According to PBE0-D3(BJ), gaseous SbCl3(SMe2) has a magnitude of the dipole moment of 5.10 D, an energy of the highest occupied molecular orbital of -7.15 eV, a computed energy difference between the LUMO and the HOMO of 5.42 eV, a zero-point vibrational correction of 211.5 kJ mol⁻¹, an absolute entropy at 298 K (standard state) of 477 J/(mol K) and a calculated harmonic wavenumber of the strongest IR absorption band of 329 cm^-1. According to ωB97M-V without VV10//ωB97X-D3(BJ), gaseous SnCl2(AsH3) (name: (arsine)dichlorotin) has a magnitude of the dipole moment of 4.40 D. According to rev-vdW-DF2, gaseous Li2(hmds)2(C4H10O)2 (C4H10O has SMILES CCOCC) (from the crystal with space group P-4n2, 2 formula units per primitive cell) has a net dipole moment of 0.00 D, a mean Li-O bond length of 1.927 Å, a mean bridged Li-Li distance of 2.407 Å and a mean Li-N bond length of 2.018 Å. According to ωB97M-V without VV10//ωB97X-D3(BJ), gaseous SiF3(OCH2CF3) (name: trifluoro(2,2,2-trifluoroethoxy)silane) has a magnitude of the dipole moment of 2.23 D.